| compound | symmetry | functional | calculated band-gap energy [eV] | experiment |
|---|---|---|---|---|
| TiNiBe4 | P-6m2 | DFT-r2SCAN | 0.00 | - |
| Be3NiCo | P4/mmm | DFT-r2SCAN | 0.00 | - |
| TlGeI2Cl | Cmc21 | DFT-HSE06 | 2.62 | - |
| W3VKO12 | P1 | DFT-HSE06 | 4.05 | - |
| NbCsF6 | R-3 | DFT-HSE06 | 7.63 | - |
| PtHgS2 | C2/m | HSE06 with spin-orbit coupling | 1.69 | - |
| vacancy-ordered double perovskite Rb2TiCl6 | Fm-3m | DFT-HSE06 | 3.46 | - |
| PbSrS2 | R-3m | an optimally tuned hybrid with spin-orbit coupling | 2.32 | - |
| Ga3InBa | I-4m2 | DFT-r2SCAN | 0.00 | - |
| ZnAgRbSb4 | F222 | r²SCAN+rVV10 | 0.00 | - |
| Sc4O7H3F | Cm | GW (G₀W₀@r²SCAN) | 7.28 | - |
| CdI2-type SnSe2 | - | HSE06+D3 | 1.11 | band gap 1.03 eV (CdI2 type, single crystal, 77 K, indirect, forbidden transitions, phonon energy ignored, optical absorption edge) |
| BiSr2TlS4 | Cmmm | r²SCAN+rVV10 | 0.87 | - |
| CdBi2Te4 | R-3m | DFT-HSE06 | 0.91 | - |
| InLuRb2F6 | R-3 | DFT-HSE06 | 4.67 | - |
| LuOCl | P4/nmm | DFT-HSE06 | 6.58 | - |
| NaLiSi2C4 | P3m1 | DFT-HSE06 | 2.24 | - |
| Ti2MgCaN4 | R-3m | DFT-HSE06 | 1.04 | - |
| Zr11TiO24 | P1 | DFT-HSE06 | 4.64 | - |
| Y2CBr2 | P-3m1 | HSE06+D3 | 1.51 | - |
| HfOsBe2 | Amm2 | DFT-r2SCAN | 0.58 | - |
| Al3Au3OsFe | P4mm | DFT-r2SCAN | 0.00 | - |
| InAsF6 | R-3 | r²SCAN+rVV10 | 3.79 | - |
| LiSeH | P41 | G0W0 with spin-orbit coupling | 5.22 | - |